Computed values

PET-OMAD-S (machine-learned potential) gives a (11-20)-oriented surface of ordered In<sub>0.5</sub>Ga<sub>0.5</sub>As (P3m1) (thickness t = 4.1 Å) a specific surface energy of 0.45 J/m2.

PBEsol gives a (110)-oriented surface of B2 FeCo (Pm-3m) (thickness t = 9.9 Å) a specific surface energy of 2.62 J/m2.

LDA gives the (010) surface of Ge2N2O (Cmc21) (8.7 Å film) (remark: doubtful: it includes the strain energy of another functional's geometry) a specific surface energy of 1.78 J/m2.

MACE-MPA-0 (machine-learned potential) gives a (10-10)-oriented surface of PbSnS<sub>2</sub> (R-3m) (thickness t = 6.0 Å) a specific surface energy of 0.27 J/m2.